Calculated properties

La3Al2Sn2 (Immm) | DFT (r2SCAN) | heat of formation -0.8 eV atom⁻¹